| Crystal | Space group | Case | Functional | Surface energy γ [J/m²] |
|---|---|---|---|---|
| NaYSi | Cmcm | (010) surface | r2SCAN+rVV10 | 0.3 |
| Rh2Si | Pnma, No. 62 | (112) surface | r2SCAN meta-GGA | 2.1 |
| PrScGe | I4/mmm | (001) surface | r2SCAN meta-GGA | 0.7 |
| BaPdP | P213, No. 198 | (110) surface | r2SCAN meta-GGA | 0.7 |
| ordered HfNI0.5Cl0.5 | Pmmn, No. 59 | (001) surface | r2SCAN+D4 | 0.1 |
| AgTi2TaS6 | P-31m, No. 162 | (2-1-12) surface | r2SCAN+rVV10 | 0.5 |
| inverse perovskite Ba3PbO | Pm-3m | (110) surface | r2SCAN+rVV10 | 0.6 |
| AlAcO3 | Pm-3m, No. 221 | (211) surface, terminated at a different atomic plane | r2SCAN meta-GGA | 2.8 |
| BaAl4 | I4/mmm, No. 139 | (112) surface | r2SCAN+rVV10 | 0.9 |
| TmPdGe | Imm2 | (010) surface | r2SCAN meta-GGA | 1.6 |
| L12 NbRh3 | - | (110) surface | r2SCAN+rVV10 | 3.1 |
| SrAlSi | P-6m2 | (10-12) surface | r2SCAN+rVV10 | 1.1 |